{"compound": "TaNb₃In", "space_group": "C2/m", "method": "r²SCAN", "formation energy per atom [eV/atom]": 0.0}
{"compound": "TlTiSn₂Cl₈", "space_group": "P1̄", "method": "r2SCAN+U+rVV10", "hole mass 17° off [11̄0] [m_e]": 2.7, "hole mass 17° off [110] [m_e]": 7.0, "hole effective mass mh* at 15° from the (001) normal [m_e]": 15}
{"compound": "NaTl₃MnCl₆", "space_group": "R3̄c", "method": "HSE", "highest Mn on-site moment magnitude within atom-centered spheres [μ_B]": 4.50}
{"compound": "Cu₃ScTe₄", "space_group": "P4̄3m", "method": "r2SCAN+rVV10", "reflectivity for light of wavelength 450 nm [%]": 33, "reflectivity for light of wavelength 550 nm [%]": 20, "reflectivity for light of wavelength 633 nm [%]": 13, "reflectivity for light of wavelength 650 nm [%]": 12}
{"compound": "Ra₂ZnGe₂O₇", "space_group": "P4̄2₁m", "method": "r²SCAN", "formation energy per atom [eV/atom]": -2.3}
{"compound": "LaCdSbO", "space_group": "P4/nmm", "method": "r²SCAN", "VB1–VB2 splitting [eV]": 0.00}
{"compound": "lithium vanadium disulfide (LiVS₂)", "space_group": "P3̄m1", "method": "r²SCAN", "magnetic moment [μB/atom]": 0.0}
{"compound": "LiTl₃U₃Se₈", "space_group": "R3̄m", "method": "r2SCAN+rVV10", "number of electrons in occupied 6s states per Tl atom": 1.9, "thallium 6s band centre (filled states only, valence band top at zero) [eV]": -4.96, "number of electrons in occupied 6p states per Tl atom": 0.9, "number of electrons in occupied 6d states per U atom": 2.4, "number of electrons in occupied 5f states per U atom": 2.9, "uranium 5f band centre (filled states only, valence band top at zero) [eV]": -0.87}
{"compound": "Fr2B12H12", "space_group": "Fm-3", "method": "HSE", "calculated direct gap Eg^dir [eV]": 6.22, "calculated SOC-corrected band gap [eV]": 6.20, "calculated direct band gap with SOC [eV]": 6.20}
{"compound": "K₃PdSc₂O₆", "space_group": "C2/m", "method": "r²SCAN", "energy above hull (E_hull) [meV atom⁻¹]": 51, "cohesive energy per atom [eV/atom]": 4.95, "ρ [g cm⁻³]": 4.18}
{"compound": "Mg2PdGa8", "space_group": "P4/mmm", "method": "r²SCAN", "avg. Bader vol. (Mg) [Å3]": 6.2, "avg. Bader vol. (Pd) [Å3]": 19.6, "avg. Bader vol. (Ga) [Å3]": 20.2}
{"compound": "C₃H₄N₃ORbS₃", "space_group": "P1̄", "method": "r2SCAN+rVV10", "average Rb Bader charge [e]": 0.87, "average C Bader charge [e]": 0.75, "average O Bader charge [e]": -1.24, "average N Bader charge [e]": -1.31, "average H Bader charge [e]": 0.54, "average S Bader charge [e]": -0.05}
{"compound": "Mg₅PdSn", "space_group": "P4/mmm", "method": "r²SCAN", "electronic density of states N(EF) with SO coupling [per eV per atom]": 0.30}
{"compound": "KBaAsS₄", "space_group": "P2₁/m", "method": "r2SCAN+rVV10", "electron effective mass mn* (density of states) [m_e]": 1.4, "electron effective density of states (Nc) at 300 K [per cm³]": 4.2e+19, "energy of the next conduction band above the lowest one [eV]": 0.29, "effective hole mass [m_e]": 0.98, "valence-band density-of-states effective mass [m_e]": 3.1, "Nv at 300 K [per cm³]": 1.3e+20}
{"compound": "Zr₃V₂Ga₆", "space_group": "Pmmn", "method": "r²SCAN", "number of electrons in occupied 4d states per Zr atom": 3.1, "occupied Zr 4d band centre relative to EF [eV]": -2.05, "number of electrons in occupied 3d states per V atom": 3.9, "occupied V 3d band centre relative to EF [eV]": -1.44, "number of electrons in occupied 4s states per Ga atom": 1.1, "occupied Ga 4s band centre relative to EF [eV]": -6.60}
{"compound": "YPdGe₂", "space_group": "Cmcm", "method": "r²SCAN", "bulk resistivity times mean free path along the axis where the product is largest [×10⁻¹⁶ Ω m²]": 41.4}
{"compound": "Li₂AgNiCl₆", "space_group": "P1", "method": "HSE", "highest Ni on-site moment magnitude within atom-centered spheres [μ_B]": 1.66, "highest Ag on-site moment magnitude within atom-centered spheres [μ_B]": 0.39}
{"compound": "Cs₂Sr₃Br₈", "space_group": "C2/m", "method": "r2SCAN+rVV10", "minimum Sr–Br interatomic distance [Å]": 3.01, "minimum Cs–Br interatomic distance [Å]": 3.53}
{"compound": "ScCoRuSn", "space_group": "F4̄3m", "method": "r²SCAN", "calculated SOC-corrected band gap [eV]": 0.00}
{"compound": "La₂CoSi₃", "space_group": "P6/mmm", "method": "r²SCAN", "N(EF) [per eV per atom]": 0.51}
{"compound": "(NH₄)₂SO₃·H₂O", "space_group": "P2₁/c", "method": "r2SCAN+rVV10 shifted to the HSE06 gap", "refractive index for 589 nm light polarised parallel to the b-axis": 1.54, "refractive index n for 589 nm light polarised normal to (001)": 1.54, "a-axis refractive index at 589 nm": 1.55, "expt.": "refractive index 1.515 (monoclinic, at 589 nm, single value listed)"}
{"compound": "ZrAgZnIn", "space_group": "Pmmm", "method": "r²SCAN", "interband ε2 at 0.5 eV": 42, "interband ε2 at 0.75 eV": 31, "interband ε2 at 1 eV": 24, "interband ε2 at 1.25 eV": 17, "interband ε2 at 1.5 eV": 14, "interband ε2 at 2 eV": 11}
{"compound": "Sc₃NiPd₂", "space_group": "P3̄m1", "method": "r²SCAN", "interband ε2 at 3 eV": 6.6, "interband ε2 at 5 eV": 12}
{"compound": "Mg₃Pt₁₂Ga", "space_group": "P4/mmm", "method": "r²SCAN", "bulk resistivity times mean free path along the axis where the product is largest [×10⁻¹⁶ Ω m²]": 12.9}